Simulation summary

Ba₂GeAs₂ (P2₁/c) by DFT-r2SCAN -> shear modulus 23 GPa, Young's modulus 57 GPa